Computed values

We ran HSE06 on r2SCAN geometries on an O atom (bonded to 3 Ga; 3.25 Å from the defect) at an O vacancy (charge +2; the missing O was bonded to 3 Ga; nearest metals Ga at 1.8 Å, Ga at 1.9 Å, Ga at 3.3 Å, Ga at 3.5 Å and Ga at 3.6 Å) in amorphous In-Ga oxide (In:Ga = 1:5) (remark: such values missed their lab check; a learned potential made the glass; includes a lasting rearrangement of the glass) and found that its ¹⁷O quadrupole coupling constant (C_Q) is 7.57 MHz. When Pd replacing Ge (Pd_Ge) in rutile GeO2 (P42/mnm, no. 136) (charge -1, spin 1/2, about C2h symmetry, nucleus: Ge with 6 O at 1.80 to 1.92 Å, 3.47 Å from the atom with the most spin, mean of 4 alike) is calculated with PBEsol on HSE06 geometries, the ⁷³Ge NQCC (eQV_zz/h) is 33.2 MHz and the site spin magnetisation (Voronoi-cell integration) is 0.005 electrons. When a freestanding (111)-oriented monoclinic ZrO2 (P21/c) thin film with a thickness of 6 cation layers (bare, doped with 2 La for Zr and 1 O vacancy per 49 Å² cell, dopants in the outermost cation layer) is calculated with r2SCAN+rVV10 (remark: not checked against measurements), the mean bond-vector displacement upon doping in cation plane 1 from the face nearest the dopants is 0.53 Å, the mean bond-vector displacement upon doping in cation plane 2 from the face nearest the dopants is 0.24 Å, the mean bond-vector displacement upon doping in cation plane 3 from the face nearest the dopants is 0.06 Å, the mean bond-vector displacement upon doping in cation plane 4 from the face nearest the dopants is 0.02 Å, the mean bond-vector displacement upon doping in cation plane 5 from the face nearest the dopants is 0.01 Å and the mean bond-vector displacement upon doping in cation plane 6 from the face nearest the dopants is 0.00 Å. We ran PBEsol on the band of the antisymmetric deformation of CH3 bonded to N (mixed with the umbrella of CH3 bonded to N; the highest in wavenumber of 3 such; one mode per cell) at the reacting site after the step SiMe3(NMe2) → SiMe3* + NMe2* on Ru(0001), with a quarter layer of O in hcp hollows (2×2) (1.0 nm² cell) (remark: not checked against measurements; the product may have lower forms) and found that its integrated IR absorption intensity per cell, polarised along the surface normal is 0.1 km/mol. We ran PBEsol on HSE06 geometries on C replacing O paired with Nb replacing Hf (C_O–Nb_Hf) in monoclinic HfO2 (charge 0, spin 1/2, on the O site with 4 Hf at a mean 2.20 Å, about C1 symmetry, nucleus: Nb with 6 O at 1.95 to 2.30 Å and 1 C at 2.00 Å, part of the defect, 2.0 Å from the atom with the most spin) (remark: this charge is never the stable one) and found that its site spin magnetisation (Voronoi-cell integration) is 0.000 electrons. We ran HSE06 on r2SCAN geometries on an O atom (bonded to 4 Ga; 3.53 Å from the defect) at an O vacancy with one H 2.9 Å away (charge -1; as H on metal; the missing O was bonded to 3 Ga; the metals nearest to the vacant site are Ga at 1.3 Å, Ga at 1.6 Å, Ga at 2.6 Å, Ga at 3.5 Å and Ga at 3.5 Å) in amorphous Ga2O3 (remark: such values missed their lab check; a learned potential made the glass; metals trap two of the electrons) and found that its ¹⁷O quadrupole coupling constant (C_Q) is 2.94 MHz. When the first intermediate in the aqueous cleavage of the Si-Si bond of Si(OH)2-Si on an edge of a ten-atom cage cut from silicon and capped with H, as on a (100) face (a cluster model of silicon) by water (helped by H3PO4) (3 further explicit waters, etchant at 1 mol/L, associative path; at this point: adduct) is calculated with B3LYP-D4/C-PCM, the distance between the central Si and the leaving Si is 2.453 Å. We ran r2SCAN on Sb diffusion via vacancies in intermetallic Ru2Al3 (I4/mmm, no. 139) (on Al's site, paired with a vacancy of Al) (remark: this method missed its lab check; an upper bound) and found that its diffusion activation energy at constant vacancy concentration is 1.05 eV. When the gas-phase protolysis Pt(MeCp)(CH3)3 + (CH3)2NNH2 → Pt(CH3N(CH3)NH)(MeCp)(CH3)2 + CH4 is calculated with ωB97X-D3(BJ), the length of the new platinum–nitrogen bond in the first reaction product is 2.02 Å, the Mayer bond order of the new Pt-N bond in the first product is 0.76, the Hirshfeld charge of Pt in the first product is 0.53 e, the H-C distance (new bond, second product) is 1.10 Å and the MBO of the newly formed H–C bond in product 2 is 1.00. When an O atom (bonded to 4 In; 2.63 Å from the defect) at an O vacancy holding one H (charge -1; as H on metal; the missing O was bonded to 4 In; nearest metals In at 2.1 Å, In at 2.2 Å, In at 2.3 Å, In at 2.4 Å and Ga at 2.7 Å) in amorphous oxide of In and Ga in the atomic ratio 2:1 is calculated with r2SCAN (remark: not checked against measurements; a learned potential made the glass; it may ionize in a larger cell; metals trap two of the electrons, and in HSE06 such forms are almost never as stable as charge +1; without the cell's charged background, about 0.2 eV higher per unit of positive charge; with the core hole its sign may differ), the O 1s BE shift (initial state only) vs. mean O BE of the defect-free film is -0.35 eV and the ΔEB(O 1s, initial state) with respect to the same site in the defect-free cell is -0.08 eV. We ran DD-RSH-CAM on Ce replacing Mg (Ce_Mg) in magnesium zinc oxide MgZnO2 (Pmc21, no. 26) (an ordered alloy) (remark: less sure for a partly filled d or f shell; the host's gap may be too wide; not checked against measurements) and found that its (2+/+) thermodynamic transition level above the valence band edge is 3.13 eV and its (2+/+) thermodynamic transition level below the conduction band edge is 2.60 eV. When an O atom (bonded to 2 In and 1 Ga; to 3 In and 1 Ga without the defect; 3.66 Å from the defect) at interstitial H (charge -1; as a hydroxyl; nearest metals Ga at 2.5 Å, Ga at 2.6 Å, In at 2.7 Å, In at 3.2 Å and Ga at 3.2 Å) in amorphous oxide of In and Ga in the atomic ratio 1:2 is calculated with r2SCAN (remark: not checked against measurements; a learned potential made the glass; metals trap two of the electrons, and in HSE06 such forms are almost never as stable as charge +1; without the cell's charged background, about 0.2 eV higher per unit of positive charge; with the core hole its sign may differ), the O 1s BE shift (initial state only) vs. mean O BE of the defect-free film is -0.62 eV and the ΔEB(O 1s, initial state) with respect to the same site in the defect-free cell is -0.30 eV. We ran HSE06 on La replacing Zr paired with Ti replacing Hf (La_Zr–Ti_Hf) in hafnium zirconium oxide HfZrO4 (Pc, no. 7) (polar orthorhombic phase, Hf and Zr in alternate (001) planes, charge 0, spin 1/2, about C1 symmetry) (remark: a lower, rearranged state exists) and found that its combined contribution of all hafnium atoms to the net spin magnetisation is 0.00 electrons, its combined contribution of all lanthanum atoms to the net spin magnetisation is 0.02 electrons, its combined contribution of all oxygen atoms to the net spin magnetisation is 1.03 electrons, its combined contribution of all titanium atoms to the net spin magnetisation is -0.03 electrons and its combined contribution of all zirconium atoms to the net spin magnetisation is -0.02 electrons. We ran r2SCAN on r2SCAN+rVV10 geometries on an I atom (in HfI3; bonded to Hf; accepting an H bond from O; one of 3 alike) of the adsorbed product of the step O-H* + HfI4 → O-HfI3* + HI on hydroxylated alpha-phase Al2O3 (0001) with 15.3 × 10¹⁴ bridging OH groups per cm² (coverage 0.73 per nm²) (remark: the product may have lower forms) and found that its ground-state partial charge on I from Bader analysis is -0.60 e, its I Bader charge (core-hole state, incl. hole charge) is 0.10 e, its Bader electron gain ΔN of the adsorbate in response to core ionization (overestimates the transferred charge) is 0.18 and its spread of initial-state I 3d5/2 binding-energy shifts over like sites (maximum minus minimum) is 0.44 eV. When substitutional Be on the Al site at a pure-screw threading dislocation (b = c) in aluminum nitride AlN (P63mc, no. 186) (Burgers vector [0001], line along [0001], lowest core structure found, one defect per 10.0 Å of line) is calculated with HSE06 on r2SCAN geometries (remark: the same calculation in r2SCAN missed its lab check in Si), the defect–dislocation binding energy at EF = EV + 1.8 eV, positive for attraction is 4.10 eV and the defect–dislocation binding energy at EF = EV + 3.94 eV, positive for attraction is 2.21 eV. We ran PBEsol on r2SCAN+rVV10 geometries on wurtzite Al0.67Sc0.33N(0001) grown on Mo(110) and capped with Al(111), under short-circuit conditions (8 cation planes thick, ordered alloy with zigzag chains of the rarer cation, bcc Mo and fcc Al strained to fit the film, abrupt single-domain model) (remark: not checked against measurements; an electrode reconstructed; such voltages were far off in lab checks, mostly with the wrong sign) and found that its built-in potential at zero displacement field (top minus bottom electron barrier) is -0.19 V.